Computed values

According to DFT-r2SCAN, H in an interstitial position in A-lanthana (charge -1, D3d symmetry) has a mean distance from H to 6 O neighbours (for the defect's H, 70-site cell, one k-point) of 2.559 Å and a net spin moment of 0 μB.